Task: estimate the AM05 result for LaIn₃ in Pm-3m, no. 221.
Answer: density of electronic states g(E) within roughly 0.4 eV on either side of the Fermi level 0.452 states/eV per atom

Task: estimate the r2SCAN result for a neutral hydrogen interstitial (Hᵢ) in TiH in Fm-3m, no. 225 (54 atoms/cell).
Answer: density of electronic states g(E) within roughly 0.4 eV on either side of the Fermi level 0.707 states/eV per atom

Task: estimate the PBEsol result for HfSnGe₂Si₂N₈ in P1, no. 1.
Answer: calculated VBM–CBM gap 1.53 eV

Task: estimate the PBEsol result for Ag₆NbVO₈ in C2, no. 5 (remark: doubtful).
Answer: CBM effective mass 1.58 m_e

Task: estimate the PBEsol result for Mg substituting for Fe in calcite-type FeBO3 in R-3c (1 in 8).
Answer: lattice parameter a 4.607 Å, cell length c 14.33 Å, average distance from the dopant site to its 6 nearest neighbors 2.086 Å and relative variation of the volume per atom -0.136 %

Task: estimate the revPBE result for MnP-type IrSi in Pnma, no. 62.
Answer: density of electronic states g(E) within roughly 0.2 eV on either side of the Fermi level 0.415 states/eV per atom

Q: What does rev-vdW-DF2 give for a two-dimensional crystal of orthorhombic GeSe (2L)?
A: The cleavage energy is 0.50 J/m2.

Q: What does r2SCAN give for the (100) facet of In₃GaTe₂Se₂ in C2, no. 5 (4.1 Å thick layer)?
A: The avg. NN distance rNN is 2.662 Å, the film thickness measured between the outermost atomic centers is 3.138 Å and the minimum nearest-neighbour distance is 2.453 Å.